Calculated properties

r²SCAN+U and HSE06 gives BaFe2(PO4)2 in P1 (remark: signs depend on the cell's orientation) a piezoelectric stress coefficient (e31) of 0.05 C/m², a piezoelectric stress coefficient (e32) of -0.06 C/m², a piezoelectric stress coefficient (e33) of -0.02 C/m², a piezoelectric stress coefficient (e34) of -0.07 C/m², a piezoelectric stress coefficient (e35) of -0.08 C/m² and a piezoelectric stress coefficient (e36) of -0.02 C/m². r²SCAN+U and HSE06 predicts that ZnCr2TiO6 in R3 (remark: signs depend on the cell's orientation) has a piezoelectric stress coefficient (e11) of -0.26 C/m², a piezoelectric stress coefficient (e14) of 0.14 C/m², a piezoelectric stress coefficient (e15) of -0.87 C/m², a piezoelectric stress coefficient (e22) of -0.43 C/m², a piezoelectric stress coefficient (e31) of -0.93 C/m² and a piezoelectric stress coefficient (e33) of -0.20 C/m². r²SCAN+U and HSE06 gives LaFe3(BO3)4 (lanthanum ferroborate) in R32 (remark: signs depend on the cell's orientation) a piezoelectric stress coefficient (e11) of 1.15 C/m² and a piezoelectric stress coefficient (e14) of -0.36 C/m². r²SCAN+rVV10 and r²SCAN predicts that BaCu2SnSeS3 in P1 (remark: signs depend on the cell's orientation) has a piezoelectric stress coefficient (e21) of 0.16 C/m², a piezoelectric stress coefficient (e22) of -0.11 C/m², a piezoelectric stress coefficient (e23) of 0.09 C/m², a piezoelectric stress coefficient (e24) of -0.14 C/m², a piezoelectric stress coefficient (e25) of 0.04 C/m² and a piezoelectric stress coefficient (e26) of 0.08 C/m². r²SCAN gives Ta3Sb(PO4)6 in R3 (remark: signs depend on the cell's orientation) a piezoelectric stress coefficient (e11) of -0.22 C/m², a piezoelectric stress coefficient (e14) of -0.03 C/m², a piezoelectric stress coefficient (e15) of -0.11 C/m², a piezoelectric stress coefficient (e22) of -0.39 C/m², a piezoelectric stress coefficient (e31) of -0.14 C/m² and a piezoelectric stress coefficient (e33) of 0.05 C/m². r²SCAN+rVV10 and r²SCAN gives InGa2As3 in Cc (remark: signs depend on the cell's orientation) a piezoelectric stress coefficient (e31) of -0.09 C/m², a piezoelectric stress coefficient (e32) of -0.10 C/m², a piezoelectric stress coefficient (e33) of 0.17 C/m² and a piezoelectric stress coefficient (e35) of 0.00 C/m². r²SCAN+rVV10 and r²SCAN gives ZnInAlTeSe3 in P1 (remark: signs depend on the cell's orientation) a piezoelectric stress coefficient (e31) of 0.01 C/m², a piezoelectric stress coefficient (e32) of 0.01 C/m², a piezoelectric stress coefficient (e33) of 0.02 C/m², a piezoelectric stress coefficient (e34) of -0.01 C/m², a piezoelectric stress coefficient (e35) of -0.02 C/m² and a piezoelectric stress coefficient (e36) of 0.16 C/m². r²SCAN+rVV10 and r²SCAN gives HgSnS in P3m1 (remark: signs depend on the cell's orientation) a piezoelectric stress coefficient (e15) of 0.13 C/m², a piezoelectric stress coefficient (e22) of -0.22 C/m², a piezoelectric stress coefficient (e31) of -0.10 C/m² and a piezoelectric stress coefficient (e33) of 0.63 C/m². r²SCAN gives Ba2ScO3F in I4mm (remark: signs depend on the cell's orientation) a piezoelectric stress coefficient (e15) of -0.11 C/m², a piezoelectric stress coefficient (e31) of 0.02 C/m² and a piezoelectric stress coefficient (e33) of -1.27 C/m². r²SCAN+rVV10 and r²SCAN predicts that MgIn2Te2Se2 in C2 (remark: signs depend on the cell's orientation) has a piezoelectric stress coefficient (e14) of 0.04 C/m², a piezoelectric stress coefficient (e16) of -0.19 C/m², a piezoelectric stress coefficient (e21) of -0.23 C/m², a piezoelectric stress coefficient (e22) of -0.01 C/m², a piezoelectric stress coefficient (e23) of 0.17 C/m² and a piezoelectric stress coefficient (e25) of 0.02 C/m². r²SCAN+U and HSE06 predicts that CoMnP2O7 in P1 (remark: signs depend on the cell's orientation) has a piezoelectric stress coefficient (e21) of -0.19 C/m², a piezoelectric stress coefficient (e22) of 0.07 C/m², a piezoelectric stress coefficient (e23) of -0.32 C/m², a piezoelectric stress coefficient (e24) of -0.01 C/m², a piezoelectric stress coefficient (e25) of 0.12 C/m² and a piezoelectric stress coefficient (e26) of 0.04 C/m². r²SCAN gives BaGaAsO in P63mc (remark: signs depend on the cell's orientation) a piezoelectric stress coefficient (e15) of 0.34 C/m², a piezoelectric stress coefficient (e31) of 0.14 C/m² and a piezoelectric stress coefficient (e33) of 0.27 C/m². r²SCAN predicts that Mg3MoO6 in R3 (remark: signs depend on the cell's orientation) has a piezoelectric stress coefficient (e11) of -0.35 C/m², a piezoelectric stress coefficient (e14) of 0.39 C/m², a piezoelectric stress coefficient (e15) of 1.09 C/m², a piezoelectric stress coefficient (e22) of 0.38 C/m², a piezoelectric stress coefficient (e31) of 0.69 C/m² and a piezoelectric stress coefficient (e33) of 0.97 C/m². r²SCAN predicts that Cu2ZnSiSe3S in Cm (remark: signs depend on the cell's orientation) has a piezoelectric stress coefficient (e31) of 0.04 C/m², a piezoelectric stress coefficient (e32) of 0.06 C/m², a piezoelectric stress coefficient (e33) of 0.07 C/m² and a piezoelectric stress coefficient (e35) of 0.00 C/m². r²SCAN gives Ag2CdSiTeS3 in Cm (remark: signs depend on the cell's orientation) a piezoelectric stress coefficient (e11) of 0.01 C/m², a piezoelectric stress coefficient (e12) of 0.07 C/m², a piezoelectric stress coefficient (e13) of 0.00 C/m², a piezoelectric stress coefficient (e15) of 0.29 C/m², a piezoelectric stress coefficient (e24) of -0.26 C/m² and a piezoelectric stress coefficient (e26) of -0.01 C/m². r²SCAN predicts that Cu2GeS3 in Cmc21 (remark: signs depend on the cell's orientation) has a piezoelectric stress coefficient (e15) of 0.00 C/m², a piezoelectric stress coefficient (e24) of 0.10 C/m², a piezoelectric stress coefficient (e31) of -0.09 C/m², a piezoelectric stress coefficient (e32) of -0.14 C/m² and a piezoelectric stress coefficient (e33) of -0.17 C/m². r²SCAN+rVV10 and r²SCAN predicts that Au3NbTe2Se2 in Cmm2 (remark: signs depend on the cell's orientation) has a piezoelectric stress coefficient (e15) of -0.13 C/m², a piezoelectric stress coefficient (e24) of 0.19 C/m², a piezoelectric stress coefficient (e31) of -0.10 C/m², a piezoelectric stress coefficient (e32) of 0.13 C/m² and a piezoelectric stress coefficient (e33) of 0.02 C/m². r²SCAN+U and HSE06 gives BaCuFeF7 in Cc (remark: signs depend on the cell's orientation) a piezoelectric stress coefficient (e31) of 0.06 C/m², a piezoelectric stress coefficient (e32) of 0.03 C/m², a piezoelectric stress coefficient (e33) of -0.31 C/m² and a piezoelectric stress coefficient (e35) of 0.02 C/m². r²SCAN gives La4Cu4O4SeS3 in P4mm (remark: signs depend on the cell's orientation) a piezoelectric stress coefficient (e15) of 0.15 C/m², a piezoelectric stress coefficient (e31) of 0.08 C/m² and a piezoelectric stress coefficient (e33) of 0.06 C/m². r²SCAN+U and HSE06 gives V2OF5 in P1 (remark: signs depend on the cell's orientation) a piezoelectric stress coefficient (e21) of -0.20 C/m², a piezoelectric stress coefficient (e22) of -0.02 C/m², a piezoelectric stress coefficient (e23) of -0.11 C/m², a piezoelectric stress coefficient (e24) of -0.11 C/m², a piezoelectric stress coefficient (e25) of 0.22 C/m² and a piezoelectric stress coefficient (e26) of 0.11 C/m². r²SCAN+U and HSE06 predicts that CsMnP4O12 in P21 (remark: signs depend on the cell's orientation) has a piezoelectric stress coefficient (e34) of -0.12 C/m² and a piezoelectric stress coefficient (e36) of -0.12 C/m². r²SCAN gives ZnMo2O7 in P21 (remark: signs depend on the cell's orientation) a piezoelectric stress coefficient (e14) of -0.12 C/m², a piezoelectric stress coefficient (e16) of -0.08 C/m², a piezoelectric stress coefficient (e21) of -0.02 C/m², a piezoelectric stress coefficient (e22) of -0.61 C/m², a piezoelectric stress coefficient (e23) of -0.22 C/m² and a piezoelectric stress coefficient (e25) of 0.00 C/m². r²SCAN+rVV10 and r²SCAN predicts that BaAu2SnSe3S in P1 (remark: signs depend on the cell's orientation) has a piezoelectric stress coefficient (e31) of -0.01 C/m², a piezoelectric stress coefficient (e32) of -0.02 C/m², a piezoelectric stress coefficient (e33) of 0.05 C/m², a piezoelectric stress coefficient (e34) of -0.03 C/m², a piezoelectric stress coefficient (e35) of -0.05 C/m² and a piezoelectric stress coefficient (e36) of 0.01 C/m². r²SCAN+rVV10 and r²SCAN gives BiSb3Te6 in Cm (remark: signs depend on the cell's orientation) a piezoelectric stress coefficient (e11) of -0.08 C/m², a piezoelectric stress coefficient (e12) of 0.02 C/m², a piezoelectric stress coefficient (e13) of -0.05 C/m², a piezoelectric stress coefficient (e15) of 0.02 C/m², a piezoelectric stress coefficient (e24) of -0.27 C/m² and a piezoelectric stress coefficient (e26) of -0.17 C/m².